DFT results

Compound & Symmetry & System & Method & Remark & Result \\
\hline
Hf$_3$PtSe$_8$ & P-3m1, trigonal & (0001) plane strained biaxially by +0.8% & r²SCAN+D3(BJ) & - & (0001) out-of-plane strain -0.515 % \\
RuZn$_2$Zr & P4/mmm, tetragonal & constrained to the ZrRuAu$_2$ lattice & OFR2 & doubtful & avg. Fermi velocity v$_F$ 4.155 10⁵ m/s \\